DFT results

At the r2SCAN+rVV10 with HSE06 band edges level, trigonal Ge2Sb2Te5(0001) covered by orthorhombic Ni2Ge(101) (remark: this method failed a lab check: a barrier's change between two metals on one substrate) shows an n-type SBH of 0.21 eV and a p-type SBH of 0.12 eV.
According to r2SCAN, P in place of Ge at the interface of Y3Ge5(0001) on Ge(111) (1.2×10¹⁴ per cm²) (remark: the Fermi level reaches a band edge; an idealized interface; this method failed its lab check) has an n-type Schottky barrier height of -0.12 eV and a barrier height for hole injection from the contact of 0.48 eV.
As measured, Cr on GaN has a Schottky barrier for electrons of 0.53 eV (chemically cleaned, air-exposed surface, I-V). At the r2SCAN+rVV10 with HSE06 band edges level, cubic GaN(100) covered by bcc Cr(100) (remark: this method failed a lab check: a barrier's change between two metals on one substrate) shows an n-type SBH of 0.98 eV and a p-type SBH of 2.03 eV.
At the r2SCAN+rVV10 with HSE06 band edges level, P21/m Ta2Se3(10-1) on P63mc CdS(10-10) (remark: this method failed a lab check: a barrier's change between two metals on one substrate) shows an n-type SBH of 0.56 eV and a p-type SBH of 1.63 eV.
At the r2SCAN with hybrid band edges level, an a-Be0.6Tb0.4O1.2 gate dielectric on GaN (remark: a learned potential made the glass; this method failed a lab check: barrier for electrons; 4f levels left out) shows a conduction band offset (insulator relative to the semiconductor) of 1.907 eV.
At the r2SCAN with HSE06 band edges level, the NbRh–CdZnTe2(001) interface (remark: this method failed its lab check) shows an n-type SBH of 0.86 eV and a p-type SBH of 0.61 eV.
According to r2SCAN+rVV10 with HSE06 band edges, monoclinic B4C(010) covered by bcc W(100) (remark: this method failed a lab check: a barrier's change between two metals on one substrate) has an n-type SBH of 2.37 eV and a p-type SBH of 1.41 eV.
At the r2SCAN with HSE06 band edges level, the AuCu–AlSb(110) interface (remark: this method failed its lab check) shows an n-type SBH of 0.96 eV and a p-type SBH of 0.61 eV.
At the r2SCAN+rVV10 with HSE06 band edges level, SiO2(101) [P4_32_12] covered by cubic YMg(100) (remark: this method failed a lab check: a barrier's change between two metals on one substrate) shows an n-type SBH of 2.06 eV and a p-type SBH of 5.53 eV.
According to r2SCAN+rVV10 with HSE06 band edges, the Ir(100)/HfSe2 monolayer junction (remark: the sheet didn't stay whole; this method failed a lab check: a barrier's change between two contacts, against spectra) has an n-type SBH of 0.844 eV and a p-type SBH of 0.292 eV.
In the lab, Ni on SiC (4H) shows a Schottky barrier for electrons of 1.6 eV ((000-1) face, 300 K, n-type, C face, I-V) and a Schottky barrier for holes of 1.56 eV (1.2e+16 carriers per cm³, 300 K, p-type, C-V). According to r2SCAN+rVV10 with HSE06 band edges, SiC(110) [F-43m] covered by fcc Ni(110) (remark: this method failed a lab check: a barrier's change between two metals on one substrate) has an n-type SBH of 0.82 eV and a p-type SBH of 1.41 eV.
At the r2SCAN+rVV10 with HSE06 band edges level, Cu(001) on HfO2(001) (baddeleyite structure) shows an n-type SBH of 1.62 eV.
At the r2SCAN+rVV10 with HSE06 band edges level, tetragonal InGaP2(100) [zincblende (110)] covered by tetragonal V5Si3(110) (remark: this method failed a lab check: a barrier's change between two metals on one substrate) shows an n-type SBH of 0.65 eV and a p-type SBH of 1.13 eV.
At the r2SCAN+rVV10 with HSE06 band edges level, the Au(111)/SnSe2 monolayer junction (remark: this method failed a lab check: a barrier's change between two contacts, against spectra) shows an n-type SBH of 0.036 eV and a p-type SBH of 1.399 eV.
According to r2SCAN+rVV10 with HSE06 band edges, P63/mmc CrSb(0001) on P212121 BaSiO3(001) (remark: this method failed a lab check: a barrier's change between two metals on one substrate) has an n-type SBH of 1.21 eV and a p-type SBH of 5.25 eV.
At the r2SCAN+rVV10 with HSE06 band edges level, the Pt(111)/WSSe monolayer (S side down) junction (remark: this method failed a lab check: a barrier's change between two contacts, against spectra) shows an n-type SBH of 0.846 eV and a p-type SBH of 1.084 eV.